- OH-terminated α-cristobalite SiO₂(101) with 4.9 single Si-OH groups per nm², band of the Si-O stretch of OH bonded to Si (3 modes per cell) at the reacting site after the step O-HfCl3* + N2H4 → O-HfCl2(NHNH2)* + HCl (earlier: HfCl4 binds at O-H and loses Cl as HCl), supercell cross-section 1.6 nm²: PBEsol (remark: not checked against measurements; another conformer than in r2SCAN+rVV10; the product may have lower forms; rough, from few k-points) infrared intensity (per cell, summed over both in-plane directions) 320 km/mol
- clean (2 × 1) Si(001) surface, band of the Ge-Si stretch of SiH bonded to two Cl and Ge (one mode per cell) at the reacting site after the step SiH2Cl2(g) → SiHCl2* + H* (at neighbouring atoms of two dimers in one row (bare Ge and bare Ge)), supercell cross-section 2.4 nm²: PBEsol (remark: not checked against measurements; the product may have lower forms) infrared intensity (per cell, field normal to the surface) 0.2 km/mol
- bare (0001) facet of β-phase Si₃N₄, band of the rock of CH3 bonded to C (mixed with the rock of CH3 bonded to N; rock of CH2 bonded to C and N; the 2nd highest in wavenumber of 3 such; 3 modes per cell) at the reacting site after the step Hf(NEtMe)4 → Hf(NEtMe)3* + NEtMe*, supercell cross-section 1.5 nm²: rev-vdW-DF2 (remark: not checked against measurements; the product may have lower forms) infrared intensity (per cell, field normal to the surface) 1.8 km/mol
- amorphous InGaZnO4 with 6.9 OH per nm², band of the bend of OH bonded to In and Zn (the higher in wavenumber of 2 such; one mode per cell) at the reacting site before the step O-H* + AlMe3 → O-AlMe2* + CH4, 1.2 nm² cell: PBEsol (remark: not checked against measurements; one small patch, and a learned potential made the glass; rough, from few k-points) infrared intensity (per cell, summed over both in-plane directions) 69 km/mol